Calculated properties

MnZrF<sub>6</sub> (space group No. 74) by r2SCAN+U → net moment 0.0 μB/atom
LuMo<sub>2</sub>Al<sub>4</sub> (space group No. 139) by DFT-r2SCAN → net moment 0.0 μB/atom
MnRuBr6 (space group P312) by r2SCAN+U+rVV10 → net moment 0.4 μB/atom
Tc<sub>2</sub>Al<sub>5</sub> (space group No. 127) by DFT-r2SCAN → net moment 0.0 μB/atom
Nb2BP (space group P63/mmc) by DFT-r2SCAN → net moment 0.0 μB/atom
MgMnF<sub>4</sub> (space group No. 14) by r2SCAN+U+rVV10 → net moment 0.0 μB/atom
K<sub>2</sub>AgAsBr<sub>6</sub> (space group No. 225) by r2SCAN+rVV10 → net moment 0.0 μB/atom
Sr<sub>2</sub>YSbO<sub>6</sub> (space group No. 225) by r2SCANh → net moment 0.0 μB/atom